Calculated properties

GdP5 in P21/m, (001) surface plane, 15.5 Å film by PBEsol => mean nearest-neighbour distance 2.269 Å
Na4LiI5 in Immm, (100) surface plane, 4.4 Å film by HSE06 => mean nearest-neighbour distance 2.907 Å, distance between the top and bottom atomic planes of the slab 2.566 Å, shortest nearest-neighbor distance 2.678 Å
MgBi2 in C2/m, (100) surface plane, 10.2 Å film by PBEsol => mean nearest-neighbour distance 3.073 Å, distance between the top and bottom atomic planes of the slab 9.877 Å, shortest nearest-neighbor distance 2.998 Å
CuGe2As3 in Cc, (010) surface plane, 5.9 Å film by r2SCAN => mean nearest-neighbour distance 2.366 Å, distance between the top and bottom atomic planes of the slab 4.376 Å, shortest nearest-neighbor distance 2.320 Å
Zr5Te4 in I4/m, (101) surface plane, 3.6 Å film by r2SCAN => mean nearest-neighbour distance 2.842 Å, distance between the top and bottom atomic planes of the slab 3.854 Å, shortest nearest-neighbor distance 2.749 Å
Rh3Cu in P-6m2, (11-20) surface plane, 6.7 Å film by r2SCAN => mean nearest-neighbour distance 2.544 Å, distance between the top and bottom atomic planes of the slab 5.134 Å, shortest nearest-neighbor distance 2.457 Å
Sb6S4Te5 in C2/m, 2D sheet, 2 layers by HSE06+D3 => mean nearest-neighbour distance 2.743 Å, vertical distance between the top and bottom atoms 17.85 Å, average layer spacing d_avg 10.08 Å
Pb5CdS6 in P-3m1, (10-10) surface, 7.1 Å film by HSE06 => mean nearest-neighbour distance 2.672 Å, distance between the top and bottom atomic planes of the slab 6.458 Å, shortest nearest-neighbor distance 2.501 Å
WPd3 in Pmmn, (100) surface plane, 4.5 Å film by r2SCAN => mean nearest-neighbour distance 2.551 Å, distance between the top and bottom atomic planes of the slab 2.655 Å, shortest nearest-neighbor distance 2.520 Å
Co4Pt5Ni4 in I4/m, (100) surface, 9.4 Å film by r2SCAN => mean nearest-neighbour distance 2.495 Å, distance between the top and bottom atomic planes of the slab 8.919 Å, shortest nearest-neighbor distance 2.403 Å
SrNi2Ga2, (101) film, about 12 Å thick (on the ordered crystal's own axes), with Al for the outermost Ga by PBEsol => mean nearest-neighbour distance 2.449 Å, vertical distance between the top and bottom atoms 10.55 Å, substituent–host NN distance in the slab 2.282 Å
ZrSnS3Se in Cm, 2D sheet, 2 layers by HSE06+D3 => mean nearest-neighbour distance 2.569 Å, vertical distance between the top and bottom atoms 9.257 Å, average layer spacing d_avg 6.191 Å